First-principles data

Q: What does HISS give for Cl_O in low-density a-InGaZnO4 (5.24 g/cm³) (remark: a learned potential made the glass; not checked against measurements)?
A: The site-to-site standard deviation of the oxygen vacancy filling energy (from ½Cl2, charge +2 → +1, EF at the conduction band minimum) is 0.39 eV.

Task: estimate the DD-PBE0 result for the Cl_O defect in a-Ga-Zn-O (Ga/Zn = 2/1) (remark: a learned potential made the glass; not checked against measurements).
Answer: site-to-site standard deviation of the oxygen vacancy filling energy (from ½Cl2, charge 0 → +1, EF at the conduction band minimum) 0.37 eV and site-to-site standard deviation of the oxygen vacancy filling energy (from ½Cl2, charge +2 → +1, EF at the conduction band minimum) 0.19 eV